Compound  Symmetry  System  Method  Remark  Result
orthorhombic Co2Fe3  Fmmm  (010) surface, 7.9 Å film  r2SCAN meta-GGA  -  density of states within about 0.2 eV of the Fermi level 0.659 states/eV per atom; spin polarisation near the Fermi level -62.13 %; largest spin moment on one atom 2.907 μB
PtNiGeSi  Pmn21  (100) surface, 3.5 Å film  DFT (PBEsol)  -  density of states within about 0.2 eV of the Fermi level 0.634 states/eV per atom
tetragonal TlNiFeS2  I-4m2  -  DFT (PBE)  not the ground state  density of states within about 0.2 eV of the Fermi level 0.577 states/eV per atom; spin polarisation near the Fermi level 44.72 %; largest spin moment on one atom 1.630 μB
cubic K  Im-3m  (111) surface, 7.6 Å film  revPBE  doubtful: the k-mesh, or the interpolation on it, may be too coarse  density of states within about 0.2 eV of the Fermi level 0.777 states/eV per atom
MoO2  Fd-3m  (001) surface, 6.1 Å film  LDA+U  -  density of states within about 0.2 eV of the Fermi level 0.353 states/eV per atom
TiTaC2  R-3m  (10-10) surface, 5.4 Å film  DFT (PBEsol)  -  density of states within about 0.2 eV of the Fermi level 0.642 states/eV per atom
Na3N  P6/mmm  (11-20) surface, 6.6 Å film  RPBE+D3  doubtful  density of states within about 0.2 eV of the Fermi level 0.446 states/eV per atom
gray tin (Sn)  -  -  DFT (PBE)  doubtful  density of states within about 0.2 eV of the Fermi level 0.048 states/eV per atom
monoclinic Zr6CN5  C2/m  (100) surface, 9.7 Å film  DFT-LDA  -  density of states within about 0.2 eV of the Fermi level 0.366 states/eV per atom
monoclinic Al3CuHf2  Cm  (010) surface, 6.4 Å film  DFT (PBE)  -  density of states within about 0.2 eV of the Fermi level 0.688 states/eV per atom
hexagonal GaLiGe  P63mc  (11-20) surface, 8.4 Å film  DFT (PBEsol)  doubtful  density of states within about 0.2 eV of the Fermi level 0.106 states/eV per atom
monoclinic NiPtV  C2/c  (001) surface, 8.5 Å film  AM05  -  density of states within about 0.2 eV of the Fermi level 1.115 states/eV per atom
monoclinic ZrHf2Se3Te3  Cm  isolated sheet, 1 layer  r2SCAN meta-GGA  -  density of states within about 0.2 eV of the Fermi level 0.110 states/eV per atom
orthorhombic CuS  Cmcm  (001) surface, 5.5 Å film  DFT (PBEsol)  -  density of states within about 0.2 eV of the Fermi level 0.735 states/eV per atom
hexagonal MoHfN2  P-6m2  -  DFT (PBE)  -  density of states within about 0.2 eV of the Fermi level 0.279 states/eV per atom; mean Fermi velocity 2.340 10⁵ m/s
orthorhombic PdPtSi2  Pmc21  (010) surface, 11.9 Å film  DFT-LDA  -  density of states within about 0.2 eV of the Fermi level 0.496 states/eV per atom
orthorhombic Sn8AuPd  C222  (010) surface, 5.8 Å film  r2SCAN meta-GGA  doubtful  density of states within about 0.2 eV of the Fermi level 0.164 states/eV per atom
2H-NbS2  -  -  PBE+D3(BJ)  -  density of states within about 0.2 eV of the Fermi level 0.868 states/eV per atom
hexagonal Ni2AsBi  P-6m2  (11-20) surface, 5.7 Å film  PBE+rVV10L  -  density of states within about 0.2 eV of the Fermi level 0.772 states/eV per atom
Bi-I  -  (11-20) surface, 11.5 Å film  optB88-vdW  doubtful  density of states within about 0.2 eV of the Fermi level 0.109 states/eV per atom
monoclinic Mo3W2  C2/m  (100) surface, 6.5 Å film  DFT-LDA  -  density of states within about 0.2 eV of the Fermi level 1.097 states/eV per atom
orthorhombic In2Ga2Sr  Imm2  (010) surface, 7.3 Å film  PBE+D4  -  density of states within about 0.2 eV of the Fermi level 0.571 states/eV per atom
orthorhombic Ni2GeSi  Pmc21  (010) surface, 11.5 Å film  DFT-LDA  -  density of states within about 0.2 eV of the Fermi level 0.528 states/eV per atom
FeB-type MnB  Pnma  (001) surface, 4.1 Å film  DFT (PBEsol)  doubtful  density of states within about 0.2 eV of the Fermi level 0.427 states/eV per atom; spin polarisation near the Fermi level 40.92 %; largest spin moment on one atom 2.527 μB
δ′-NbN  -  -  rev-vdW-DF2  -  density of states within about 0.2 eV of the Fermi level 0.205 states/eV per atom; mean Fermi velocity 4.486 10⁵ m/s
monoclinic ZnPd4Mn  P21/m  (010) surface, 6.2 Å film  DFT-LDA  not the ground state  density of states within about 0.2 eV of the Fermi level 0.409 states/eV per atom; largest spin moment on one atom 4.314 μB
monoclinic MnPSe3  C2/m  isolated sheet, 1 layer  DFT-LDA  -  density of states within about 0.2 eV of the Fermi level 0.348 states/eV per atom; spin polarisation near the Fermi level 40.14 %; largest spin moment on one atom 4.464 μB
HfTaN2  P-6m2  (11-20) surface, 6.1 Å film  DFT (PBE)  -  density of states within about 0.2 eV of the Fermi level 0.441 states/eV per atom
CsCl-type RhMg  Pm-3m  (110) surface, 13.1 Å film  revPBE  -  density of states within about 0.2 eV of the Fermi level 0.746 states/eV per atom
orthorhombic MoW3  Cmmm  (010) surface, 8.9 Å film  DFT-LDA  -  density of states within about 0.2 eV of the Fermi level 0.721 states/eV per atom
monoclinic TaHfSe4  C2/m  isolated sheet, 1 layer  DFT (PBE)  doubtful  density of states within about 0.2 eV of the Fermi level 0.390 states/eV per atom
RhFe  -  (110)-oriented slab, about 10 Å thick, with Zr for the outermost Fe  DFT (PBEsol)  -  density of states within about 0.2 eV of the Fermi level 1.029 states/eV per atom; spin polarisation near the Fermi level -40.56 %; largest spin moment on one atom 3.042 μB